According to GAM, zincblende SiC ((111) biaxial strain, ε∥ = +4.5%, ε⊥ = 0) has a strain energy of 68.47 meV per atom and a mean in-plane stress (negative in compression) of 21.84 GPa.